HSE06 hybrid DFT gives a neutral In vacancy in Ta4InC2As (P-6m2) (32-atom cell) a density of states within about 0.4 eV of the Fermi energy of 0.302 states/eV per atom.

HSE06 hybrid DFT gives a neutral V_Ba center (next to 3 Ir and 3 Zn) in Ba4IrCuZn2 (P-6m2) (32-atom cell, chemical potentials of the pure elements) (remark: doubtful: it includes the strain energy of another functional's geometry) a defect formation enthalpy ΔH_f of 2.13 eV.

GGA-PBEsol gives a neutral Vac_V center (site 3 of 6) in V16SiC4 (C2/m) (42-atom cell, chemical potentials of the pure elements) a defect formation enthalpy ΔH_f of 2.11 eV.

mBEEF predicts that the (010) surface plane of AgGaSTe (Cc) (t_film = 4.2 Å) has an electron affinity χ of 3.67 eV.

r2SCAN+SOC predicts that In4N3P (P3m1) has a density of states within about 0.4 eV of the Fermi energy of 0.072 states/eV per atom.

HSEsol gives a Mn_Mo center in A15 Mo3Sn (1 out of 24) (remark: doubtful) a M_tot per cell of 3.204 μ_B.

r2SCAN meta-GGA gives the (010) surface plane of Ag3GaAl2 (Pmmn) (t_film = 13.1 Å) a density of states within about 0.2 eV of the Fermi energy of 0.228 states/eV per atom.

DFT-LDA predicts that α-germanium nitride (remark: doubtful: it includes the strain energy of another functional's geometry) has a ΔH_f of -0.33 eV/atom. Measurements on Ge3N4 (phase not stated) find a formation enthalpy of -15.1 kcal/mol (298 K).